DFT results

In4NP2As in Pm, #6 / PET-MAD-S 1.6 (machine-learned potential) / ΔEf: -0.21 eV/atom
NaLaS2 (sodium lanthanum sulfide) in R-3m, #166 / MS0 / ΔEf: -2.04 eV/atom
ZrMoN2 in Pmmn, #59 / PET-MAD-S 1.6 (machine-learned potential) / ΔEf: -1.08 eV/atom
Zr3V3Au2 in R32, #155 / PET-OMat-S (machine-learned potential) / ΔEf: -0.14 eV/atom
CsRbTe2 in Pmc21 / GGA-PBEsol / ΔEf: -0.84 eV/atom
Pb5STe4 in R-3m, #166 / DFT-LDA (remark: doubtful: it includes the strain energy of another functional's geometry) / ΔEf: -0.37 eV/atom
Y3PdMg2 in P4/mmm / GGA-PBEsol / ΔEf: -0.35 eV/atom
Au2InPdSb2 in R3m, #160 / OFR2 / ΔEf: -0.07 eV/atom
Ti5Pd in Cmmm, #65 / MS-PBEl (remark: doubtful: it includes the strain energy of another functional's geometry) / ΔEf: -0.20 eV/atom
Ca2SF2 in I4/mmm, #139 / SevenNet-l3i5+D3(BJ) (machine-learned potential) / ΔEf: -3.26 eV/atom
CuAu3Ag8 in C2/m, #12 / r²SCAN+D3(BJ)+SOC / ΔEf: -0.02 eV/atom
HgCd3SeTe3 in R3m, #160 / DFT-LDA (remark: doubtful: it includes the strain energy of another functional's geometry) / ΔEf: -0.28 eV/atom
In3GaO6 in R3, #146 / DFT-LDA (remark: doubtful: it includes the strain energy of another functional's geometry) / ΔEf: -1.99 eV/atom
Pb2MnI6 in P-31m, #162 / r²SCAN (remark: doubtful: it includes the strain energy of another functional's geometry) / ΔEf: -0.94 eV/atom
Mg4PdAl in I422, #97 / PET-OMat-S (machine-learned potential) / ΔEf: -0.31 eV/atom
MgNa2SiSe4 in I-42m, #121 / HSE / ΔEf: -1.01 eV/atom
Hf2AlC in R3m, #160 / SevenNet-0 (machine-learned potential) / ΔEf: -0.71 eV/atom
CaAl2Si2O8 (CAS2) in P-3, #147 / GGA-PBEsol / ΔEf: -3.07 eV/atom; vs experiment: CaAl2Si2O8 (anorthite, P-1): formation enthalpy = -4234 kJ/mol, or -3.3756 eV/atom (298.15 K)
BaSr3Ca2O6 in C2/m, #12 / r²SCAN+D3(BJ) / ΔEf: -3.04 eV/atom
Cs2AlH5 in P4/mmm, #123 / RPA@r²SCAN / ΔEf: -0.33 eV/atom
MgWPd6 in P4/mmm, #123 / PET-OMAD-S (machine-learned potential) / ΔEf: -0.34 eV/atom
KAgC2 in P4/mmm, #123 / HSE / ΔEf: 0.33 eV/atom
Hf2N2S in P-3m1 / r²SCAN / ΔEf: -2.06 eV/atom
Sb2SeS3 in Cm / HSE06+D3(BJ) / ΔEf: -0.31 eV/atom